1. Hf2ZrMoC4 (space group C2/m), (010) surface, 8.1 Å film: DFT (PBE) mean distance to the nearest neighbour 2.151 Å, distance between the film's outermost nuclei 6.546 Å, shortest distance between two atoms 2.022 Å